[SevenNet-0 (machine-learned potential)] RbNaI2O6 (space group Pm, #6): mean atomic volume = 19 A^3/atom
[HSEsol] LuO2 (space group P-1, #2): mean atomic volume = 12 A^3/atom
[r²SCAN] Na3TeO3F3 (space group R3, #146): mean atomic volume = 13 A^3/atom
[OFR2] Nb6PtSn (space group Pm-3, #200): mean atomic volume = 18 A^3/atom